DFT results

Crystal & Space group & System & Functional & Remark & Result \\
\hline
Mg₆Ag₅Sn & C2/m & neutral Ag vacancy (site 3 of 3), 24-site supercell & HSE06 hybrid DFT & - & density of states within about 0.4 eV of the Fermi energy 0.255 states/eV per atom \\
VNi₅P & P4/mmm & - & HSE06 hybrid DFT & - & density of states within about 0.4 eV of the Fermi energy 0.280 states/eV per atom; electron spin polarization in an energy window around EF 43.24 %; largest on-site spin moment 1.634 μ_B \\
YScCS & R3m & - & DFT (PBEsol) & - & density of states within about 0.4 eV of the Fermi energy 0.134 states/eV per atom \\
FeNiZn2 & P4mm & - & DFT (PBEsol) & - & density of states within about 0.4 eV of the Fermi energy 0.558 states/eV per atom; electron spin polarization in an energy window around EF -15.10 %; largest on-site spin moment 2.354 μ_B \\
W₂SnTe₂S₂Se₂ & P1 & - & rev-vdW-DF2 & - & density of states within about 0.4 eV of the Fermi energy 0.336 states/eV per atom; enthalpy of mixing ΔH_mix from the Cm end members W₂SnS₄Se₂ and W₂SnTe₄Se₂ 11.38 meV/atom \\
Pt2SSe2Te & Pm & - & rev-vdW-DF2 & - & density of states within about 0.4 eV of the Fermi energy 0.261 states/eV per atom \\
Y2Ir3AuSi4 & C222 & As substituting for Si (site 2 of 3), 1 in 12 & DFT (PBEsol) & - & density of states within about 0.4 eV of the Fermi energy 0.510 states/eV per atom \\
Fe₄GaAl₃ & Pmmm & Zn on the Fe site (next to 6 Al and 2 Ga), with 25% zinc & WC & - & density of states within about 0.4 eV of the Fermi energy 0.893 states/eV per atom; electron spin polarization in an energy window around EF -9.43 %; net spin magnetization integrated over the cell 0.398 μ_B; largest on-site spin moment 0.338 μ_B \\
Ca₂Ir₄NiP₃ & P4̄m2 & neutral Ca vacancy, 30-site supercell & r2SCAN+rVV10 & - & density of states within about 0.4 eV of the Fermi energy 0.528 states/eV per atom \\
MoVSn₂S₈ & P3m1 & Br on the S site (site 2 of 8), substituted fraction x = 1/32 & DFT-LDA & - & density of states within about 0.4 eV of the Fermi energy 0.315 states/eV per atom; net spin magnetization integrated over the cell 2.4 μ_B; largest on-site spin moment 0.609 μ_B \\
WRh₆Sn & P4/mmm & Mo on the W site, substituted fraction x = 1/4 & r2SCAN meta-GGA & - & density of states within about 0.4 eV of the Fermi energy 0.637 states/eV per atom \\
CoAl5 & I4/mcm & neutral Co-on-Al antisite (9-fold site), 24-atom cell & DFT (PBEsol) & - & density of states within about 0.4 eV of the Fermi energy 0.427 states/eV per atom \\
Ta2RhAl3 & P63/mmc & Nb substituting for Ta, 1 in 12 & HSE12s & - & density of states within about 0.4 eV of the Fermi energy 0.483 states/eV per atom \\
Ta₃Nb₂C₂N₃ & P3m1 & neutral antisite C on the N sublattice (next to 6 Nb), 40-site supercell & DFT (PBEsol) & - & density of states within about 0.4 eV of the Fermi energy 0.467 states/eV per atom \\
CsCl-type RhAl & - & Li on the Rh site, substituted fraction x = 1/32 & r2SCAN meta-GGA & - & density of states within about 0.4 eV of the Fermi energy 0.283 states/eV per atom \\
Zr₂PtNiGe₄ & Pm & Ga on the Ge site (next to 2 Ni and 1 Pt), substituted fraction x = 1/16 & r2SCAN meta-GGA & - & density of states within about 0.4 eV of the Fermi energy 0.436 states/eV per atom \\
AuAg₂ & I4/mmm & - & AM05 & - & density of states within about 0.4 eV of the Fermi energy 0.276 states/eV per atom \\
LaB₂C & R3̄m & Y on the La site (3-fold site), substituted fraction x = 1/6 & r2SCAN+D3(BJ)-ATM+SOC & - & density of states within about 0.4 eV of the Fermi energy 0.261 states/eV per atom \\
TiTaMo2 & P4/mmm & Zr substituting for Ta, 1 in 8 & r2SCAN+SOC & - & density of states within about 0.4 eV of the Fermi energy 1.207 states/eV per atom \\
RhNiP & P4/nmm & Cu on the Ni site, substituted fraction x = 1/8 & DFT-LDA & doubtful & density of states within about 0.4 eV of the Fermi energy 0.245 states/eV per atom \\
CaMg2Zn9 & C2/m & - & r2SCAN+D4 & - & density of states within about 0.4 eV of the Fermi energy 0.275 states/eV per atom \\
Hf₂MoPd & P4/mmm & W on the Mo site, substituted fraction x = 1/8 & MGGAC & - & density of states within about 0.4 eV of the Fermi energy 0.644 states/eV per atom \\
In₃Al₂As₅ & C2/m & - & DFT-LDA & - & density of states within about 0.4 eV of the Fermi energy 0.473 states/eV per atom \\
NbMo₃S₄Se₄ & P6̄m2 & - & rVV10 & - & density of states within about 0.4 eV of the Fermi energy 0.238 states/eV per atom; Hill shear modulus 29.89 GPa; Hill-averaged Young's modulus 75.41 GPa; stiffness matrix element C11 169.6 GPa; stiffness matrix element C12 50.79 GPa; stiffness matrix element C13 13.66 GPa \\
Ti2Rh9Zn & P4/mmm & neutral Ti vacancy, 48-atom cell & DFT (PBEsol) & - & density of states within about 0.4 eV of the Fermi energy 0.978 states/eV per atom \\
NiAuIn₄ & P4/mmm & neutral antisite In on the Au sublattice, 24-site supercell & optPBE-vdW & - & density of states within about 0.4 eV of the Fermi energy 0.420 states/eV per atom \\
Fe7Ni & R-3m & - & r2SCAN meta-GGA & - & density of states within about 0.4 eV of the Fermi energy 0.547 states/eV per atom; electron spin polarization in an energy window around EF -46.87 %; largest on-site spin moment 2.819 μ_B \\
SrZn₁₁ & I4₁/amd & Hg on the Zn site (site 1 of 3), substituted fraction x = 1/22 & r2SCAN+SOC & - & density of states within about 0.4 eV of the Fermi energy 0.185 states/eV per atom \\
LaYGe₃ & C2/c & Ca on the Y site, substituted fraction x = 1/6 & r2SCAN meta-GGA & - & density of states within about 0.4 eV of the Fermi energy 0.477 states/eV per atom \\
HfPtGa₆ & R3̄m & - & DFT-LDA & - & density of states within about 0.4 eV of the Fermi energy 0.309 states/eV per atom \\
TaZnAl₂ & P4/mmm & Mo on the Ta site, substituted fraction x = 1/8 & DFT (PBEsol) & - & density of states within about 0.4 eV of the Fermi energy 0.469 states/eV per atom \\
Hf4ZnN2 & P21/m & neutral Zn vacancy, 28-atom cell & HSE06 hybrid DFT & - & density of states within about 0.4 eV of the Fermi energy 0.244 states/eV per atom \\